Simulation summary

Q: What does PBE give for CaCeZr2O7 (calcium cerium zirconium oxide) [Imma] (-1.5% (100) biaxial strain)?
A: The first-shell Ce bond distance (max.) is 2.528 Å and the out-of-plane strain ε⊥ for the (100) orientation is 1.043 %.

Task: estimate the PBE result for Ce2ZrO6 (cerium zirconium oxide) [Immm].
Answer: first-shell Ce bond distance (max.) 2.375 Å